Computed values

CaRhIn2 in Cmcm by r2SCAN → cell volume per atom 22.2 Å3/atom
orthorhombic ZnBeS2 in Pna21, aluminum on the zinc site by the study of a defect (r2SCAN, against HSE06's band edges) → energy of formation of the defect with the Fermi energy at the gap centre, in the growth limit that favours it 0.32 eV
triclinic Ca48HfAl17 in P-1 by r2SCAN → net magnetic moment μ 0.00 μB per atom
orthorhombic Nb11MnSi24 in C222 by PBEsol → compression modulus 188 GPa
perovskite YScO3 by HSE06 → static relative permittivity 26.3; vs observed: YScO3 (amorphous): static permittivity 17 (film)
trigonal Hf2CI2 in P-3c1 by r2SCAN+rVV10 → formation enthalpy -0.97 eV atom⁻¹
rhombohedral Ti8Ga2C4Sb3 (0001) surface in R3m by r2SCAN → workfunction 4.88 eV
TlAlAs2 in P-4m2, face: (0 0 1) by r2SCAN+rVV10 → area fraction of {001} facets in the Wulff shape 1 %
2H-SiC in P63mc, (11-20) surface by r2SCAN → surface energy γ 2.86 J/m2; vs observed: SiC (phase not stated): mean surface energy 2.8 J/m² (ceramic)
monoclinic Sr3WO6 in P21/c by r2SCAN → formation enthalpy -3.00 eV atom⁻¹
pyrochlore Gd2Ru2O7 by r2SCAN → mass per unit volume 7.79 g cm⁻³, formation energy with respect to competing phases -14 meV per atom, energy of cohesion 6.08 eV atom⁻¹
tetragonal Fe3Al2Si3 in P-4n2 by r2SCAN → mass per unit volume 5.22 g cm⁻³, formation energy with respect to competing phases 127 meV per atom, energy of cohesion 4.56 eV atom⁻¹